Computed values

Mn4 P3 Sb1 Sr2 (P4mm, #99) / r2SCAN+rVV10 / ρ 4.83 g/cm³ / cohesive energy (E_coh) 4.01 eV/atom
F12 P2 S4 (P-1, #2) / r²SCAN / ρ 2.34 g/cm³ / energy above the convex hull of competing phases 5 meV per atom / cohesive energy (E_coh) 3.72 eV/atom
Ag1 Se6 Si2 Ta1 (P-31c, #163) / r2SCAN+rVV10 / ρ 5.69 g/cm³ / energy above the convex hull of competing phases 106 meV per atom / cohesive energy (E_coh) 4.21 eV/atom
(POCl3)(P4O9) (Cm) / r2SCAN+D4 / ρ 2.20 g/cm³ / energy above the convex hull of competing phases 64 meV per atom
Cu5 Te3 (R-3m, #166) / rev-vdW-DF2 / ρ 7.72 g/cm³ / electronic DOS g(E_F) 0.446 per eV per atom
boron oxide (P3_121, #152) / r2SCAN+rVV10 / ρ 1.24 g/cm³ / energy above the convex hull of competing phases 76 meV per atom / cohesive energy (E_coh) 6.74 eV/atom [experiment: B2O3 (amorphous): density 1.84 g/cm³ (commercial glass, from specific gravity); B2O3 (phase not stated): cohesive energy 3145.7 kJ/mol, or 6.5206 eV per atom (298.15 K, enthalpy of atomisation at 298 K)]
Ni11 Zr9 (I4, #79), without spin polarization / r²SCAN / ρ 7.73 g/cm³ / cohesive energy (E_coh) 5.53 eV/atom / electronic DOS g(E_F) 0.79 per eV per atom
cesium tetrafluoroaurate (Pm-3m, #221) / r²SCAN / ρ 3.58 g/cm³ / cohesive energy (E_coh) 3.19 eV/atom